Simulation summary

At the PBEsol level, a (11-20)-oriented NaMoO2 surface [R-3m] (thickness t = 4.2 Å) shows a surface energy per unit area of 1.40 J m⁻².
According to LDA, a (010)-oriented marcasite-type ruthenium diantimonide surface (thickness t = 6.7 Å) (remark: doubtful: it includes the strain energy of another functional's geometry) has a surface energy per unit area of 1.44 J m⁻².
According to r²SCAN+rVV10, the (10-10) face of molybdenum mononitride (MoN) [P63/mmc] (thickness t = 7.4 Å) (remark: doubtful: it includes the strain energy of another functional's geometry) has a surface energy per unit area of 2.63 J m⁻².
According to LDA, the (001) surface of AgAl3 [C2/m] (14.4 Å film) (remark: doubtful: it includes the strain energy of another functional's geometry) has a surface energy per unit area of 1.12 J m⁻².